K1 Mn1 O12 P4 (space group C2/m); r2SCAN+U; mean Bader charge (K): 0.91 e; mean Bader charge (Mn): 1.99 e; mean Bader charge (P): 3.88 e; mean Bader charge (O): -1.53 e
In1 Sb1 Ti4 (space group C2/m); r2SCAN; mean Bader charge (Ti): 0.60 e; mean Bader charge (In): -1.01 e; mean Bader charge (Sb): -1.40 e
ZrTa8Nb2 (space group C2/m); r2SCAN; mean Bader charge (Zr): 0.93 e; mean Bader charge (Ta): -0.15 e; mean Bader charge (Nb): 0.13 e
Hf1 O12 Sr4 Zr3 (space group P-1); r2SCAN; mean Bader charge (Sr): 1.62 e; mean Bader charge (Hf): 2.68 e; mean Bader charge (Zr): 2.65 e; mean Bader charge (O): -1.42 e
Cu1 Nb1 Pt6 (space group P4/mmm); r2SCAN; mean Bader charge (Nb): 1.76 e; mean Bader charge (Pt): -0.37 e; mean Bader charge (Cu): 0.44 e
BaIrGa3 (space group P-1); r2SCAN; mean Bader charge (Ba): 1.26 e; mean Bader charge (Ir): -1.42 e; mean Bader charge (Ga): 0.06 e
Bi3 In1 K6 (space group P-1); r2SCAN+rVV10; mean Bader charge (K): 0.73 e; mean Bader charge (In): 0.16 e; mean Bader charge (Bi): -1.51 e
Zn3N2 (space group Ia-3); r2SCAN; mean Bader charge (Zn): 1.05 e; mean Bader charge (N): -1.57 e
La5Fe2B6 (space group R-3m); r2SCAN; mean Bader charge (La): 0.75 e; mean Bader charge (Fe): -0.29 e; mean Bader charge (B): -0.53 e
B5 Ba1 K1 O9 (space group P2_1/c); r2SCAN; mean Bader charge (K): 0.88 e; mean Bader charge (Ba): 1.68 e; mean Bader charge (B): 2.43 e; mean Bader charge (O): -1.63 e
Sc1 Sr1 Zn17 (space group R3m); r2SCAN; mean Bader charge (Sr): 1.28 e; mean Bader charge (Sc): 1.53 e; mean Bader charge (Zn): -0.16 e
Ag1 Ba1 Bi2 Pt1 (space group P4/nmm); r2SCAN+rVV10; mean Bader charge (Ba): 1.31 e; mean Bader charge (Pt): -1.07 e; mean Bader charge (Ag): -0.23 e; mean Bader charge (Bi): 0.00 e